When B2 YRh is calculated with DFT-r2SCAN, the average formation energy E_f for a vacancy set is 1.68 eV.
When ScNi5 (P6/mmm) is calculated with DFT-r2SCAN, the average formation energy E_f for a vacancy set is 1.66 eV.
When LaIr4Ge6 (I-42m, #121) is calculated with DFT-r2SCAN, the average formation energy E_f for a vacancy set is 0.65 eV.
We ran DFT-r2SCAN on Sr2AlGe3 (P3m1) and found that its average formation energy E_f for a vacancy set is 0.49 eV.
When GdGa3 (P6_3/mmc, #194) is calculated with DFT-r2SCAN, the average formation energy E_f for a vacancy set is 1.24 eV.
When BaCa2Zn (P4mm, #99) is calculated with DFT-r2SCAN, the average formation energy E_f for a vacancy set is 0.81 eV.
When Pt3Sn2 (Cmcm, #63) is calculated with DFT-r2SCAN, the average formation energy E_f for a vacancy set is 0.94 eV.
When Sc3Cu4Si4 (Immm, #71) is calculated with DFT-r2SCAN, the average formation energy E_f for a vacancy set is 1.87 eV.
We ran DFT-r2SCAN on Co3Ru4 (R-3m, #166) and found that its average formation energy E_f for a vacancy set is 2.04 eV.
We ran DFT-r2SCAN on zirconium monogermanide (Pnma, #62) and found that its average formation energy E_f for a vacancy set is 2.00 eV.
We ran DFT-r2SCAN on TmCuGa (Imm2, #44) and found that its average formation energy E_f for a vacancy set is 1.83 eV.
We ran DFT-r2SCAN on Ti6Pd7Al16 (Fm-3m, #225) and found that its average formation energy E_f for a vacancy set is 1.21 eV.